Crystal & Symmetry & System & Method & Result \\
\hline
Cu$_{2}$NiSi & I$\bar{4}$m2 & (114) surface, ISPIN = 1 & DFT (r2SCAN) & specific surface energy 1.63 J m⁻² \\
Li2Ba2Mg2Al2GeSiN8 & P-4 & - & HSEsol & calculated electronic band gap 3.47 eV \\